Simulation summary

Q: What does ωB97M(2) with measured sublimation enthalpies and rev-vdW-DF2's formation energy of the solid give for the reaction Ni(iPr-dad)2(g) + 1/2 Si2Cl6(g) + 3/2 H2(g) → NiSi(s) + 2 CH3C(CH2)NH2(g) + 2 CH2CNH(g) + 3 C2H4(g) + 3 HCl(g) (iPr-dad: 1,4-diisopropyl-1,4-diazabutadiene) (remark: the same calculation in ωB97M-V missed its lab check)?
A: The reaction enthalpy ΔH at T = 298 K is 7.09 eV.

Task: estimate the ωB97M-V with measured sublimation enthalpies result for the reaction Ru(hfac)2(CO)2(g) + Al(CH3)3(g) → Ru(s) + Al(hfac)(CH3)2(g) + Hhfac(g) + 1/2 C2H4(g) + 2 CO(g) (Hhfac: hexafluoroacetylacetone (enol), hfac: hexafluoroacetylacetonate) (remark: this method missed its lab check).
Answer: reaction enthalpy ΔH at T = 298 K -0.63 eV

Task: estimate the ωB97M-V with measured sublimation enthalpies result for the reaction 5/3 AlH3(N(CH3)3)(g) + WCl5(g) → W(s) + 5/3 AlCl3(g) + 5/3 N(CH3)3(g) + 5/2 H2(g) (remark: this method missed its lab check).
Answer: reaction enthalpy ΔH at T = 298 K -5.25 eV

Task: estimate the ωB97M-V with measured sublimation enthalpies result for the reaction Ir(CH2CHCH2)(CO)3(g) + 19/2 O3(g) → Ir(s) + 6 CO2(g) + 2 H2(g) + 19/2 O2(g) + 1/2 H2O(g) (remark: this method missed its lab check).
Answer: reaction enthalpy ΔH at T = 298 K -39.44 eV

Task: estimate the ωB97M(2) with measured sublimation enthalpies result for the reaction Ni(acac)2(g) + 16 H2O(g) → Ni(s) + 10 CO2(g) + 23 H2(g) (acac: acetylacetonate) (remark: the same calculation in ωB97M-V missed its lab check).
Answer: reaction enthalpy ΔH at T = 298 K 7.34 eV

Task: estimate the ωB97M(2) with measured sublimation enthalpies result for the reaction Pt(CH3)2(cod)(g) + 1/2 CH3OH(g) → Pt(s) + 5 C2H2(g) + 1/2 CO(g) + 5 H2(g) (cod: 1,5-cyclooctadiene) (remark: the same calculation in ωB97M-V missed its lab check).
Answer: reaction enthalpy ΔH at T = 298 K 11.54 eV